{"compound": "W(110) (clean surface)", "system": "surface W atom (bonded to 10 W, and to N of the adsorbate; 0.1 Å above the adsorbate-free surface's top heavy atom; one of 4 alike) beside reacted Ta(NMe2)5 (split into C8H24N4Ta (on W) and C2H6N (on W)), adsorbed at a surface density of 0.88 × 10¹⁴ per cm²", "method": "r²SCAN on r²SCAN+rVV10 geometries", "remark": "other products may be lower", "ground-state q_Bader(W) [e]": 0.20, "atoms-in-molecules (AIM) charge on W with the core vacancy present and its charge counted [e]": -0.37, "initial-state W 4f7/2 CLS range over like atoms (max − min) [eV]": 0.06}